DFT results

With PBEsol on HSE06 geometries, we obtain for Os on Si's site in 4H-SiC (P63mc) (4H polytype, charge +2, spin 1, on the quasi-cubic site of Si, about C3v symmetry, nucleus: C with 4 Si at 1.87 to 1.90 Å, 3.64 Å from the atom with the most spin, mean of 6 alike) an isotropic ¹³C hyperfine coupling constant of 1.23 MHz, an axial component b of the carbon-13 hyperfine tensor (A∥ = a + 2b) of 0.62 MHz and a local spin population from Voronoi analysis of 0.008 electrons.

Calculations on a substitutional Hg dopant (Hg(C)) in cubic diamond (C) (charge -1, spin 1/2, about C3v symmetry, nucleus: C with 4 C at 1.52 to 1.55 Å, 2.28 Å from the atom with the most spin, mean of 3 alike) with r2SCAN on HSE06 geometries (remark: in a test radical the isotropic part was over 25% off the all-electron value) yield an isotropic ¹³C hyperfine coupling constant of 35.8 MHz and an axial component b of the carbon-13 hyperfine tensor (A∥ = a + 2b) of 4.08 MHz.